Simulation summary

* amorphous SiO2 with a surface F coverage of 4.1 nm⁻², etch step (*O)3SiF + ClF3(g) → (*O)2SiF2 + *OClF2 (ClF3 breaking the Si-O back bond), Si site with initial bond lengths Si-F 1.56 Å and Si-O 1.61, 1.62, 1.64 Å, breaking the 1.64 Å bond, 1.45 nm² cell: r2SCAN+rVV10 (remark: one patch of a glass that a learned potential made; one site of one small amorphous model; the surface is metastable, as it has a lower form) ZPE correction to the activation energy from the adsorbed state -0.01 eV, ΔE_ZPE of the transition state vs. separated reactants 0.01 eV, ZPE correction to the reactant adsorption energy 0.02 eV, ΔZPE of reaction, from isolated reactants to product 0.02 eV